Computed values

Formula	Symmetry	System	Method	Result
film of tetragonal NbAs(001) on tetragonal MgF2(100)	-	-	r²SCAN+rVV10	shortest interatomic distance across the interface 2.99 angstrom; interface dipole barrier -0.06 eV
Nb6MnGa2	P-62m, #189	-	r²SCAN+SOC	μ_orb of Mn (spins ∥ c) 0.005 μB; Mn orbital moment for magnetization along the a axis 0.002 μB
Sc2TiCu	P4/mmm, #123	-	r²SCAN+SOC	μ_orb of Ti (spins ∥ c) -0.014 μB; Ti orbital moment for magnetization along the a axis -0.018 μB
ordered TiFeIrIn0.5Ga0.5	P-4m2, #115	193Ir Mössbauer spectroscopy	r2SCAN	Mössbauer quadrupole splitting of iridium -0.25 mm/s; electric field gradient (EFG) Vzz at iridium nuclei -1.56 ×10²¹ V/m²; electric field gradient asymmetry η at the iridium nucleus 0.54
Ba3MgTa2O9	P-3m1	Mg on Ba's site, site 1a at 0 0 0, in the growth that favours it most	r²SCAN with HSE06 band edges	ΔEf(q = +1) with the Fermi energy at the VBM 1.14 eV
TiTaAu	P4/nmm, #129	-	r2SCAN	electric field gradient asymmetry η at the gold nucleus 0.00; Au NQCC (absolute value) 240 MHz; highest Au NQR frequency 120 MHz
Ti3Au4Al	I4/mmm, #139	-	r2SCAN	electric field gradient (EFG) Vzz at gold nuclei 3.54 ×10²¹ V/m²; electric field gradient asymmetry η at the gold nucleus 0.58; Au NQCC (absolute value) 46.9 MHz; highest Au NQR frequency 24.7 MHz
Sb(0001) on top of NaF(001) (rock salt type)	-	-	r²SCAN+rVV10	interlayer distance at the interface 3.26 angstrom
Hf2Ni3IrSi4	P-4m2	-	r2SCAN	electric field gradient asymmetry η at the hafnium nucleus 0.06; electric field gradient (EFG) Vzz at iridium nuclei -9.47 ×10²¹ V/m²; electric field gradient asymmetry η at the iridium nucleus 0.00
Rb2OsI2Br4	Fmmm, #69	-	r²SCAN+rVV10	Os NQCC (absolute value) 677 MHz; highest Os NQR frequency 339 MHz
CaZrV2O8	I-4m2, #119	Nb(Zr)	r²SCAN with HSE06 band edges	(+1/0) defect level above the top of the valence band 3.24 eV; (+1/0) defect level below the bottom of the conduction band 0.74 eV
Ba2MnIr3O12	R-3m, #166	-	r2SCAN	electric field gradient (EFG) Vzz at iridium nuclei -23.9 ×10²¹ V/m²; electric field gradient asymmetry η at the iridium nucleus 0.31; Ir NQCC (absolute value) 472 MHz; highest Ir NQR frequency 240 MHz